| Crystal | Symmetry | Case | Functional | Remark | Result |
|---|---|---|---|---|---|
| Al(N(CH3)2)2 adsorbed on Al-terminated θ-CuAl2(001) | - | - | RPBE//rev-vdW-DF2 | the same calculation in rev-vdW-DF2 missed its lab check | formation energy (against Al(s), CH4(g), NH3(g) and H2(g)) 3.54 eV |
| amorphous InGaZnO4 of low density (4.75 g/cm³) | - | Zn atom (bonded to 4 O; to 5 O without the defect; 1.85 Å from the defect) at an O vacancy (charge 0; the missing O was bonded to 2 In, 1 Ga and 1 Zn; nearest metals Zn at 1.8 Å, Ga at 1.9 Å, In at 2.6 Å, In at 2.6 Å and Ga at 3.3 Å) | DFT (r2SCAN) | not checked against measurements; a learned potential made the glass; with the core hole its sign may differ | initial-state Zn 1s binding-energy shift (relative to its element's mean in the defect-free film) 0.35 eV; initial-state Zn 1s binding-energy shift (relative to the same atom without the defect) 0.63 eV |
| gas-phase dissociation BH(NHMe)2 → B(NHMe)2 + H | - | - | PBE0-D3(BJ)//ωB97X-D3(BJ) | not checked against measurements | bond dissociation energy at 0 K 4.39 eV |
| SiMe2Cl2 adsorbed on Si0.5Ge0.5(100)-(2×1), with one H on each dimer atom | - | coverage 0.82 per nm², intact | r²SCAN+rVV10 | not checked against measurements; one random arrangement of the alloy | adsorption energy (negative if bound) -0.33 eV |
| aluminum at a Σ5 (001) twist grain boundary in face-centered cubic rhodium | - | occupying Rh lattice sites, 1.38 solutes per nm² | DFT (r2SCAN) | - | shortest Al-Rh distance 2.43 Å; Bader charge of the Al solute 2.08 e; expansion normal to the boundary, relative to the clean one -0.01 Å |
| gaseous CrI3⁻ | - | quintet, anion of: chromium triiodide | ωB97X-D3(BJ) | - | harmonic wavenumber (mode 1 of 6 in ascending order) 30 cm-1; harmonic wavenumber (mode 2 of 6 in ascending order) 42 cm-1; harmonic wavenumber (mode 3 of 6 in ascending order) 80 cm-1; harmonic wavenumber (mode 4 of 6 in ascending order) 134 cm-1; harmonic wavenumber (mode 5 of 6 in ascending order) 266 cm-1; harmonic wavenumber (mode 6 of 6 in ascending order) 289 cm-1 |
| the gas-phase dissociative ionization e⁻ + SbHCl → SbCl⁺ + H + 2 e⁻ | - | - | r²SCAN-D4//ωB97X-D3(BJ) | not checked against measurements | thermochemical threshold energy at 0 K 10.96 eV |
| bare TiN(100) | - | reaction [CH3S]* + MoCl5 → Cl* + [CH3S]MoCl4 at a full inhibitor layer of methanethiol (bound by MeSH → CH3S* + ½ H2; 6.2 per nm²), 1.78 nm² cell | optB88-vdW//r²SCAN+rVV10 | not checked against measurements; from a constrained structure, not a true saddle; its electronic state is in doubt; the adsorbed precursor is ionized, so this holds only at about one per cell | activation barrier (from the adsorbed state) 0.99 eV |
| amorphous 3:1:1 indium-gallium-zinc oxide | - | O atom (bonded to 3 In and 1 Ga; 3.27 Å from the defect) at interstitial H (charge -1; as H on metal; nearest metals Zn at 1.7 Å, In at 1.9 Å, Zn at 2.5 Å, Ga at 3.0 Å and In at 3.1 Å) | HSE06 on r²SCAN geometries | such values missed their lab check; a learned potential made the glass; usually not the lowest form at this charge; the sign means little, as η is near 1 | quadrupole coupling C_Q of ¹⁷O -2.66 MHz |
| β-silicon nitride | - | iron interstitial (Fe_i), spin magnetic moments of 3 and 2 μB in charge states +1 and 0, respectively | hybrid DFT (HSE06) | such energies were too low in their lab check | vertical emission energy if radiative (electron capture at charge +1) 0.56 eV; vertical photoionization energy (electron release from charge 0) 1.61 eV; vertical emission energy if radiative (hole capture at charge 0) 4.16 eV; vertical photoionization energy (hole release from charge +1) 5.21 eV |
| amorphous 2:1:3 indium-gallium-zinc oxide | - | O atom (bonded to 2 In, 1 Ga and 1 Zn; 2.62 Å from the defect) at interstitial H (charge +1; as a hydroxyl; nearest metals Ga at 2.4 Å, In at 2.6 Å, In at 2.7 Å, In at 2.8 Å and In at 3.1 Å) | HSE06 on r²SCAN geometries | such values missed their lab check; a learned potential made the glass | quadrupole coupling C_Q of ¹⁷O -2.86 MHz |
| PtAl2 | Fm-3m | F trapped at a vacancy of Pt, F next to 2 Al | DFT (r2SCAN) | rough, from a coarse k-mesh | relaxation volume 6.3 Å³ |
| adlayer of Cp on Si-terminated hexagonal MoSi2(10-11) | - | in-plane cell area 1.07 nm² | rev-vdW-DF2 | - | work function (0.9 per nm²) 4.23 eV; mean Bader charge per adsorbate (0.9 per nm²) -0.59 e; work function (1.9 per nm²) 3.94 eV; mean Bader charge per adsorbate (1.9 per nm²) -0.59 e; work function (2.8 per nm²) 3.92 eV; mean Bader charge per adsorbate (2.8 per nm²) -1.25 e |
| amorphous SiO2 with 4.1×10¹⁴ OH/cm² | - | Mo(CO)6 adsorbed on a full inhibitor layer of 2,2,6,6-tetramethyl-3,5-heptanedione (enol) (bound by Hthd + OH* → C11H19O2* + H2O; 1.4 per nm²), A = 1.45 nm² per cell | ωB97M-V//r²SCAN+rVV10 | not checked against measurements; one patch of a glass that a learned potential made; the reference layer relaxed to a lower form; the slab has a lower form | molecular adsorption energy (negative if bound) -0.65 eV |
| V-doped 2H-WSe2 (P63/mmc) with 2% of W sites substituted (3.2×10²⁰ cm⁻³) | - | layered bulk, neutral dopants in a periodic supercell, undoped r2SCAN+rVV10 lattice parameters, without SOC | LAK on r²SCAN+rVV10 geometries | the same calculation in HSE06 missed its lab check | optical effective mass (undoped host with as many holes in rigid bands) 0.827 m_e; unscreened plasma energy (undoped host with as many holes in rigid bands) 0.733 eV |
| O vacancy occupied by two H in amorphous Ga-Zn oxide with Ga:Zn = 1:5 | - | site-averaged | DFT (r2SCAN) | a learned potential made the glass; not checked against measurements | reaction energy per H of filling the vacancy from H2 gas (negative if favourable) (charge 0 when empty and 0 when filled, Fermi level at the conduction band minimum) -0.06 eV; reaction energy per H of filling the vacancy from H2 gas (negative if favourable) (charge +2 when empty and 0 when filled, Fermi level at the conduction band minimum) -0.21 eV |
| H interstitial near the amorphous HfO2/amorphous InGaZn4O7 interface | - | amorphous HfO2 layer, 2.7 Å away from interface 1, bonded to 1 oxygen when the charge is +1, and to 1 gallium and 1 zinc when it is -1 | hybrid DFT (HSE06) | one site in one model; one charge is only metastable; this method missed its lab check; includes rebonding | mass-weighted displacement ΔQ between the charge states (+1/0) 10.6 amu^½ Å |
| GaSb (gallium antimonide) | - | arsenic interstitial (As_i) | r²SCAN+rVV10 | - | distance from the As atom to its nearest neighbour, Ga (charge +1) 2.33 Å; distance from the As atom to its nearest neighbour, Ga (charge 0) 2.37 Å; distance from the As atom to its nearest neighbour, Ga (charge -1) 2.32 Å |
| O vacancy at the 180° domain wall on (010) in polar orthorhombic (Pca2₁) HfO2 | - | Pbca-like boundary, tetragonal distortion in antiphase, polar layers in registry, net defect charge +2 e, at reduced coordinates (0.25, 0.75, 0.25) of the nonpolar parent phase, 3-fold O site, one defect every 106 Å² of boundary | r²SCAN+rVV10 | not checked against measurements; uncorrected for its images' field, which can attract the wall | binding energy to the wall (positive if they attract) -0.002 eV; size of its energy difference between the two domains 0.000 eV |
| amorphous 1:4:1 indium-gallium-zinc oxide | - | In atom (with a share of the trapped electrons; neighbours O at 2.10, 2.12, 2.16 and 2.35 Å; nearest metal Ga at 2.74 Å; 1.77 Å from the defect) at an O vacancy holding one H (charge -1; as H on metal; the missing O was bonded to 1 In and 2 Ga; nearest metals Ga at 1.7 Å, In at 1.8 Å, Ga at 2.3 Å, Ga at 3.2 Å and Ga at 3.3 Å) | r²SCAN ΔSCF | not checked against measurements; a learned potential made the glass; metals trap two of the electrons, and in HSE06 such forms are almost never as stable as charge +1; without the cell's charged background, about 0.2 eV higher per unit of positive charge | core-level In 3d binding-energy shift (relative to its element's mean in the defect-free film) -0.49 eV |
| rutile magnesium fluoride | P42/mnm, tetragonal | magnesium-site tungsten (W_Mg) | DFT (r2SCAN) | - | Bader charge of the W atom (defect charge +4) 3.55 e; Bader charge of the W atom (defect charge +3) 3.16 e; Bader charge of the W atom (defect charge +2) 2.71 e; Bader charge of the W atom (defect charge +1) 2.19 e; Bader charge of the W atom (defect charge 0) 1.56 e; Bader charge of the W atom (defect charge -2) 0.20 e |
| isolated neutral N–Hf atom pair | - | lowest state found, E(AB) − E(A) − E(B) | scalar-relativistic ωB97M-V | not checked against measurements; lacks spin-orbit coupling, which matters here | interaction energy (1.4 Å apart) -1.512 eV; interaction energy (1.5 Å apart) -3.838 eV |
| a free-standing (-111) film of 6 cation layers cut from monoclinic (P21/c) HfO2 | - | bare, doped with 1 Ti for Hf per 44 Å² cell, dopants in the second cation layer | PBEsol on r²SCAN+rVV10 geometries | the same calculation in r2SCAN+rVV10 missed its lab check | segregation energy from the film's middle (negative if favorable) 0.017 eV per Ti |
| AlMe3 adsorbed on Si(100)-(2×1), with one OH and one H on each dimer, and every OH on the same side of the row | - | adsorbed without dissociation, 0.85/nm² | r²SCAN+rVV10 | not checked against measurements; at best metastable, as a reacted form is lower in r2SCAN+rVV10 | adsorption energy (against half a free Al2Me6 molecule) -0.74 eV |
| the reaction NH2* + O* → NH* + OH* on Mo(321) | - | - | r²SCAN+rVV10//rev-vdW-DF2 | the same calculation in rev-vdW-DF2 missed its lab check | activation barrier from the separately adsorbed reactants 1.16 eV |
| near-interface Si dangling bond backed by three N, Si3N4 on the polar faces of GaN | - | 1.0 Å into the amorphous Si3N4 from interface 2, the N face, (000-1), of GaN against Si3N4, total charge 0, reaction: Si• + HF → Si-F + H | DFT (r2SCAN) | one path at one site in one model; the released atom ends up bonded, not free; not checked against measurements | energy of the initial state relative to the neutral dangling bond alone and HF in the gas -0.32 eV; energy of the transition state relative to the neutral dangling bond alone and HF in the gas -0.04 eV; reaction energy from separated reactants to separated products -0.77 eV |
| gaseous CHFI | - | name: fluoroiodomethyl radical | ωB97X-D3(BJ) | - | harmonic wavenumber (mode 1 of 6 in ascending order) 298 cm-1; harmonic wavenumber (mode 2 of 6 in ascending order) 578 cm-1; harmonic wavenumber (mode 3 of 6 in ascending order) 697 cm-1; harmonic wavenumber (mode 4 of 6 in ascending order) 1191 cm-1; harmonic wavenumber (mode 5 of 6 in ascending order) 1292 cm-1; harmonic wavenumber (mode 6 of 6 in ascending order) 3191 cm-1 |
| amorphous In-Ga mixed oxide with a molar In-to-Ga ratio of 1:1 | - | O atom (neighbours Ga at 1.82 Å (which has 4 O), Ga at 1.90 Å (4 O), In at 2.25 Å (5 O), In at 2.56 Å (7 O); 2.57 Å from the defect) at an O vacancy (charge +2; the missing O was bonded to 2 In and 1 Ga; nearest metals Ga at 2.5 Å, In at 2.5 Å, In at 2.6 Å, Ga at 2.7 Å and In at 3.4 Å), broadened by 1 eV, energy scale aligned to the experimental peak of ZnO | LAK with a full core hole on r²SCAN geometries | such values missed their lab check; a learned potential made the glass | onset of the O K-edge absorption (where the cross-section reaches 0.25 Mb) 532.36 eV; centroid of the O K-edge absorption (over 528 to 548 eV) 538.50 eV; peak energy of the O K-edge absorption (1st of 4 peaks) 534.1 eV; peak energy of the O K-edge absorption (2nd of 4 peaks) 536.9 eV; peak energy of the O K-edge absorption (3rd of 4 peaks) 541.2 eV; peak energy of the O K-edge absorption (4th of 4 peaks) 544.5 eV |
| wz-ZnO:Na,Al with 16.7% Na and 16.7% Al as percentages of all cation sites | - | zero stress, one Zn32Na8Al8O48 special quasirandom structure (SQS) | DFT (r2SCAN) | the same calculation in r2SCAN+rVV10 missed its lab check | optical permittivity perpendicular to c 3.68; optical permittivity along c 3.76 |
| hexagonal Re (rhenium) | P63/mmc, hexagonal | Si substituting for Re at the I2 intrinsic stacking fault on (0001) | DFT (r2SCAN) | this method missed its lab check; the reference site may not be converged | change in the fault energy per 1% of sites (estimated for a dilute random solution) 24.1 mJ/m² |
| single Rh adatom on clean NiSi(010) (Pnma setting with b as the shortest axis) | - | - | r²SCAN+rVV10 | the thin slab distorts; the surface is metastable, as it has a lower form | distance to the nearest Si atom (at its lowest site) 2.31 Å; height above the clean surface's outermost atom (at its lowest site) 0.54 Å; Bader charge (at its lowest site) -0.91 e; magnitude of its Hirshfeld spin moment (at its lowest site) 0.00 μB |
| 5-layer stack of BN in Ab Bc Ca Bc Ab stacking | - | registry given bottom first, anions in caps | rev-vdW-DF2 | not checked against measurements | valence band maximum relative to the vacuum above -6.038 eV; conduction band minimum relative to the vacuum above -1.930 eV |